First-principles data

K4PdPtS4 (space group Cm) | r2SCAN-L | energy of formation: -1.05 eV per atom
Ni2BaSi2O7 (space group I4/mmm) | DFT (r2SCAN) (remark: not the ground state; without LO-TO splitting) | top optical phonon: 812 cm⁻¹